Simulation summary

Within r²SCAN, HoPdSn (space group P-62m) is found to have a states at Fermi level with spin-orbit coupling of 0.33 per eV per atom.
Within r²SCAN, ScNi7 (space group P-6m2) is found to have a states at the Fermi level per eV per atom of its element (Sc 3d) of 0.18 and a states at the Fermi level per eV per atom of its element (Ni 3d) of 1.38.
Within r²SCAN, Ta4Ru5In (space group P4/mmm) is found to have a unscreened plasma energy of free electrons of 3.87 eV, a least unscreened plasma energy over polarisations of 1.16 eV, a lowest plasmon of 16.48 eV, a sunlight absorbed by an opaque piece of 45 %, a daylight through a 10 nm film of 17 % and a width of hyperbolic range of 0.00 eV.
KSc5S8 (space group C2/m) was studied in r²SCAN, where its electrons per atom (filled shells, K 3p) equals 6.0, its band centre from the valence band top (filled shells, K 3p) equals -13.51 eV, its electrons per atom (filled shells, Sc 3d) equals 1.6, its electrons per atom (filled shells, S 3p) equals 4.8 and its band centre from the valence band top (filled shells, S 3p) equals -2.00 eV.
Within r²SCAN, AgAlZn<sub>6</sub> (space group P4/mmm) is found to have a mean Bader basin volume (Ag) of 17.8 Å³, a mean Bader basin volume (Zn) of 14.8 Å³ and a mean Bader basin volume (Al) of 12.2 Å³.
TbVO4 (space group I41/amd) was studied in r²SCAN, where its quadrupole coupling size (O) equals 1.20 MHz and its highest NQR line (O) equals 0.334 MHz.
SrMoO4 (space group C2/m) was studied in r²SCAN, where its mean Bader basin volume (Sr) equals 18.1 Å³, its mean Bader basin volume (Mo) equals 11.5 Å³ and its mean Bader basin volume (O) equals 20.3 Å³.
Within r²SCAN, Fe2CoPt9 (space group P4/mmm) is found to have a sizes of spin moments (with spin-orbit coupling, Fe) of 3.57 μB and a sizes of spin moments (with spin-orbit coupling, Co) of 2.35 μB.